Relaxed structures from a DFT study of the reaction N-SiHCl2* + N → N-SiCl2* + NH (hydrogen abstraction by a radical; following N-H* + SiHCl3 → N-SiHCl2* + HCl; the grafted Si is bonded to one NH of the surface) on β-Si3N4(0001) with 6.0 NH2 and 6.0 NH per nm²

They can include metastable forms, forms that only their symmetry keeps from distorting, and reference structures, such as a clean host or a free molecule. Many lattices were held, and may come from another functional. Learned potentials proposed many of the starting structures, and made any amorphous part.

A slab (2 Cl, 45 H, 70 N and 46 Si atoms, net moment 3 μB), relaxed in r2SCAN+rVV10 with the first 60 atoms held:
163
Lattice="13.1581 0 0 -6.5791 11.3953 0 0 0 25" pbc="T T F"
H 10.907 0.976 6
H 6.859 1.361 6
H 1.971 1.461 6
H 4.328 4.775 6
H 0.28 5.159 6
H 8.55 5.26 6
H -2.251 8.573 6
H 6.859 8.958 6
H 1.971 9.058 6
H 4.546 1.866 6.36
H -0.657 2.727 6.36
H 9.268 3.005 6.359
H -2.033 5.664 6.36
H 5.922 6.525 6.36
H 2.69 6.803 6.359
H 4.546 9.463 6.36
H -0.657 10.323 6.36
H -3.89 10.602 6.359
N 8.772 0 7.197
Si 10.487 0.212 7.197
Si 7.731 1.378 7.197
Si 1.52 2.207 7.197
N -0.203 2.392 7.197
N 4.609 2.426 7.197
N 8.752 2.779 7.197
N 2.193 3.798 7.197
Si 3.908 4.011 7.197
Si 1.152 5.177 7.197
Si 8.099 6.006 7.197
N -1.97 6.225 7.197
N 6.376 6.19 7.197
N 2.173 6.577 7.197
N -4.386 7.597 7.197
Si -2.672 7.809 7.197
Si 7.731 8.975 7.197
Si 1.52 9.804 7.197
N -0.203 9.989 7.197
N 4.609 10.023 7.197
N -4.406 10.375 7.197
N 4.386 0 8.649
N 10.985 1.02 8.649
N 1.97 1.372 8.649
N 6.782 1.406 8.649
Si 5.059 1.591 8.649
Si -1.152 2.42 8.649
Si 9.251 3.586 8.649
N -2.193 3.798 8.649
N 4.406 4.818 8.649
N 0.203 5.205 8.649
N 8.549 5.171 8.649
Si -1.52 5.39 8.649
Si 5.427 6.218 8.649
Si 2.672 7.384 8.649
N 4.386 7.597 8.649
N -2.173 8.617 8.649
N 1.97 8.969 8.649
N 6.782 9.003 8.649
Si 5.059 9.188 8.649
Si -1.152 10.017 8.649
Si -3.908 11.183 8.649
Si 10.493 0.201 10.103
Si 7.737 1.391 10.104
Si 1.505 2.207 10.103
N -0.22 2.391 10.095
N 4.619 2.414 10.095
N 8.76 2.791 10.094
N 2.192 3.798 10.131
Si 3.914 3.998 10.102
Si 1.158 5.187 10.102
Si 8.087 6.007 10.102
N -1.962 6.212 10.094
N 6.361 6.19 10.093
N 2.182 6.589 10.093
N -4.386 7.598 10.131
Si -2.664 7.798 10.103
Si 7.739 8.988 10.101
Si 1.503 9.804 10.099
N -0.22 9.988 10.095
N 4.617 10.01 10.095
N -4.4 10.391 10.095
N 2.192 11.394 10.136
Si 2.675 7.397 11.549
N 4.383 0.002 11.643
N 10.989 1.001 11.558
N 1.948 1.377 11.558
N 6.797 1.419 11.558
Si 5.077 1.587 11.557
Si -1.164 2.409 11.557
Si 9.245 3.602 11.555
N -2.194 3.799 11.645
N 4.41 4.802 11.554
N 0.216 5.224 11.557
N 8.533 5.175 11.555
Si -1.506 5.387 11.556
Si 5.421 6.204 11.555
N 4.39 7.598 11.648
N -2.168 8.6 11.557
N 1.949 8.968 11.554
N 6.796 9.019 11.556
Si 5.079 9.185 11.553
Si -1.169 10.008 11.554
Si -3.915 11.2 11.557
N -0.157 2.429 12.937
N 4.563 2.453 12.937
N 8.752 2.724 12.935
N 6.426 6.218 12.935
N -2.017 6.253 12.936
N 2.197 6.513 12.941
N -0.162 10.027 12.932
N 4.558 10.053 12.934
N -4.405 10.323 12.939
Si 10.476 0.234 13.026
Si 7.717 1.37 13.03
Si 1.536 2.209 13.023
Si 3.9 4.022 13.018
Si 1.143 5.157 13.019
Si 8.121 6.006 13.021
Si -2.679 7.827 13.024
Si 7.726 8.959 13.019
Si 1.526 9.821 13
N 8.77 -0.001 13.203
N 2.195 3.799 13.179
N -4.385 7.597 13.183
H 4.149 1.82 13.623
H 9.504 2.69 13.625
H -0.493 3.113 13.617
H -2.43 5.62 13.624
H 2.997 6.383 13.569
H 6.086 6.896 13.619
H 4.196 9.41 13.633
H -3.647 10.28 13.622
H -0.507 10.698 13.621
H 1.856 7.883 14.177
N 10.917 1.145 14.419
N 6.717 1.302 14.425
N 2.097 1.376 14.428
N 4.331 4.943 14.411
N 0.146 5.106 14.425
N 8.68 5.174 14.425
N -2.243 8.729 14.427
N 1.998 8.884 14.382
N 6.715 8.886 14.421
H -0.522 5.855 14.548
H 1.783 0.425 14.566
H 11.889 1.384 14.554
H 6.041 2.033 14.586
H 8.361 4.226 14.571
H 5.306 5.158 14.562
H -1.269 8.941 14.592
H 6.07 9.652 14.565
H 10.47 0.876 15.285
H 7.133 0.963 15.281
H 2.045 1.909 15.286
H 3.864 4.685 15.27
H 0.644 4.916 15.285
H 8.645 5.713 15.28
H -2.704 8.448 15.282
H 7.202 8.656 15.278
Si 2.191 9.298 15.99
H 3.196 10.346 16.228
N 6.269 11.181 16.596
Cl 0.464 10.002 16.883
Cl 2.763 7.621 17.026

A slab (2 Cl, 45 H, 70 N and 46 Si atoms, net moment 3 μB), relaxed in r2SCAN+rVV10 with the first 60 atoms held:
163
Lattice="13.1581 0 0 -6.5791 11.3953 0 0 0 25" pbc="T T F"
H 10.907 0.976 6
H 6.859 1.361 6
H 1.971 1.461 6
H 4.328 4.775 6
H 0.28 5.159 6
H 8.55 5.26 6
H -2.251 8.573 6
H 6.859 8.958 6
H 1.971 9.058 6
H 4.546 1.866 6.36
H -0.657 2.727 6.36
H 9.268 3.005 6.359
H -2.033 5.664 6.36
H 5.922 6.525 6.36
H 2.69 6.803 6.359
H 4.546 9.463 6.36
H -0.657 10.323 6.36
H -3.89 10.602 6.359
N 8.772 0 7.197
Si 10.487 0.212 7.197
Si 7.731 1.378 7.197
Si 1.52 2.207 7.197
N -0.203 2.392 7.197
N 4.609 2.426 7.197
N 8.752 2.779 7.197
N 2.193 3.798 7.197
Si 3.908 4.011 7.197
Si 1.152 5.177 7.197
Si 8.099 6.006 7.197
N -1.97 6.225 7.197
N 6.376 6.19 7.197
N 2.173 6.577 7.197
N -4.386 7.597 7.197
Si -2.672 7.809 7.197
Si 7.731 8.975 7.197
Si 1.52 9.804 7.197
N -0.203 9.989 7.197
N 4.609 10.023 7.197
N -4.406 10.375 7.197
N 4.386 0 8.649
N 10.985 1.02 8.649
N 1.97 1.372 8.649
N 6.782 1.406 8.649
Si 5.059 1.591 8.649
Si -1.152 2.42 8.649
Si 9.251 3.586 8.649
N -2.193 3.798 8.649
N 4.406 4.818 8.649
N 0.203 5.205 8.649
N 8.549 5.171 8.649
Si -1.52 5.39 8.649
Si 5.427 6.218 8.649
Si 2.672 7.384 8.649
N 4.386 7.597 8.649
N -2.173 8.617 8.649
N 1.97 8.969 8.649
N 6.782 9.003 8.649
Si 5.059 9.188 8.649
Si -1.152 10.017 8.649
Si -3.908 11.183 8.649
Si 10.491 0.202 10.103
Si 7.737 1.391 10.103
Si 1.504 2.208 10.103
N -0.221 2.39 10.096
N 4.619 2.414 10.094
N 8.76 2.791 10.093
N 2.192 3.799 10.13
Si 3.913 3.998 10.102
Si 1.158 5.188 10.103
Si 8.087 6.007 10.102
N -1.961 6.211 10.094
N 6.361 6.19 10.094
N 2.183 6.59 10.095
N -4.384 7.597 10.129
Si -2.663 7.797 10.103
Si 7.741 8.986 10.099
Si 1.503 9.803 10.1
N -0.22 9.988 10.094
N 4.617 10.011 10.095
N -4.4 10.39 10.094
N 2.191 11.393 10.136
N 4.382 0.003 11.642
N 10.983 1.004 11.558
N 1.949 1.379 11.557
N 6.796 1.419 11.556
Si 5.076 1.588 11.556
Si -1.165 2.407 11.559
Si 9.246 3.602 11.554
N -2.194 3.798 11.646
N 4.409 4.804 11.554
N 0.216 5.225 11.558
N 8.532 5.175 11.554
Si -1.505 5.386 11.557
Si 5.421 6.205 11.556
Si 2.675 7.398 11.552
N -2.168 8.599 11.556
N 1.948 8.969 11.558
N 6.799 9.011 11.552
Si 5.083 9.186 11.551
Si -1.171 10.009 11.552
Si -3.917 11.202 11.557
N 4.391 7.6 11.65
N -0.16 2.418 12.939
N 4.562 2.453 12.936
N 8.749 2.725 12.932
N 6.427 6.219 12.936
N -2.016 6.252 12.936
N 2.197 6.516 12.948
N -0.164 10.032 12.93
N 4.576 10.066 12.929
N -4.41 10.324 12.935
Si 10.476 0.236 13.027
Si 7.714 1.37 13.029
Si 1.535 2.206 13.025
Si 3.898 4.021 13.017
Si 1.142 5.156 13.021
Si 8.121 6.005 13.02
Si -2.677 7.826 13.024
Si 7.73 8.957 13.013
Si 1.522 9.824 13.002
N 8.77 0 13.202
N 2.193 3.799 13.176
N -4.382 7.595 13.18
H 4.15 1.82 13.624
H 9.496 2.704 13.626
H -0.504 3.084 13.632
H -2.424 5.62 13.626
H 3.003 6.372 13.566
H 6.085 6.893 13.622
H -3.665 10.3 13.633
H -0.509 10.701 13.62
H 4.303 9.43 13.671
H 1.882 7.877 14.186
N 10.9 1.129 14.437
N 6.716 1.301 14.422
N 2.099 1.382 14.432
N 4.327 4.945 14.409
N 0.144 5.103 14.426
N 8.679 5.174 14.426
N -2.236 8.727 14.425
N 1.948 8.886 14.403
N 6.722 8.891 14.422
H 1.744 0.449 14.598
H 11.863 1.355 14.642
H 6.043 2.034 14.589
H 8.349 4.23 14.577
H 5.302 5.161 14.563
H -0.517 5.858 14.554
H -1.258 8.933 14.578
H 6.16 9.717 14.585
H 7.131 0.948 15.273
H 10.351 0.964 15.269
H 2.042 1.932 15.28
H 3.856 4.695 15.268
H 0.643 4.909 15.285
H 8.643 5.717 15.278
H -2.689 8.444 15.284
H 7.243 8.668 15.263
Si 2.499 9.302 15.931
H 5.065 10.6 16.524
N 5.984 11.102 16.533
Cl 2.774 7.562 17.012
Cl 1.174 10.497 17.002
